At the hybrid DFT (HSE06) level, an O vacancy with added 2 H near the interface of Hf0.5Zr0.5O2/SiO2 on Si(001) (0.1 Å into amorphous Hf0.5Zr0.5O2 from interface 2, the first SiO2/Hf0.5Zr0.5O2 interface) (remark: one site in one model; includes a wider rearrangement of the stack; not checked against measurements) shows a binding energy (positive if bound) relative to 2 separate atoms of interstitial H 4.8 Å into the amorphous Hf0.5Zr0.5O2 (Fermi level at the CBM of Si) of 0.37 eV.